First-principles data

Compound; Symmetry; Case; Method; Remark; e²qQ/h (⁹¹Zr) [MHz]
monoclinic ZrO2; P2_1/c, #14; pair made of Ge at the Zr position and Si at the Zr position, charge +1, spin 1/2, about C1 symmetry, nucleus: Zr with 7 O at 2.04 to 2.27 Å, 2.25 Å from the atom with the most spin; r²SCAN on HSE06 geometries; the sign means little, as η is near 1; 18.9